Calculated properties

When an osmium dopant on a gallium site (Os_Ga) in cubic gallium(III) phosphide (charge 0, spin 1/2, about C3v symmetry, nucleus: P with 4 Ga at 2.36 Å, 6.0 Å from the atom with the most spin, mean of 3 alike) is calculated with DD-PBE0 on HSE06 geometries (remark: the isotropic part lacks core polarization), the isotropic ³¹P hyperfine coupling constant is 62.7 MHz and the axial hyperfine parameter b of phosphorus-31 (with A∥ = a + 2b) is 6.26 MHz.